We ran ωB97X-D3(BJ) on the transition state of the gas-phase silylation Ni(CH2CHCH2)Cp + SiHCl3 → Ni(SiCl3)Cp + CH3CHCH2 (triplet channel) and found that its d(Ni–C) of the breaking bond is 2.12 Å, its Mayer bond order of the scissile nickel–carbon bond is 1.30, its d(H–Si) of the breaking bond is 1.84 Å, its Mayer bond order of the scissile hydrogen–silicon bond is 0.35, its Ni···Si separation in the nascent bond is 2.29 Å and its Mayer bond order of the incipient Ni···Si bond is 0.63. We ran ωB97X-D3(BJ) on the product complex of the gas-phase ligand exchange Ni(CH2CHCH2)Cp + SiH2I2 → NiCpI + SiH2ICH2CHCH2 (S = 0) and found that its Ni–C distance (bond broken in the reaction) is 2.03 Å, its MBO(Ni–C) for the bond broken during the reaction is 1.21, its Si–I distance (bond broken in the reaction) is 3.93 Å, its MBO(Si–I) for the bond broken during the reaction is 0.00, its Ni–I distance (bond formed in the reaction) is 2.48 Å and its Ni-I MBO (bond formed on reaction) is 0.92.